Formula	System	Method	Remark	Hirshfeld-partitioned spin magnetization on Pb [Bohr magnetons]	Total magnetic moment [Bohr magnetons]
one Pb atom on free-standing graphene with a six-atom hole (one ring) whose 6 rim atoms are replaced by O	where it lands	r2SCAN+rVV10	the spin state depends on the k-mesh	0.88	1.72